Calculated properties

- HfZrO4 [Pc], Al on Zr's site next to Sc on Hf's site, polar orthorhombic phase, Hf and Zr in alternate (001) planes, charge -1, spin 1/2, about C1 symmetry, nucleus: Sc with 7 O at 2.04 to 2.41 Å, part of the defect, 2.41 Å from the atom with the most spin: PBEsol on HSE06 geometries (remark: transition-metal guests' couplings missed their lab check; this charge is never the stable one) isotropic ⁴⁵Sc hyperfine coupling constant A_iso -3.68 MHz, anisotropic hyperfine constant b of ⁴⁵Sc (A∥ = a + 2b) 0.95 MHz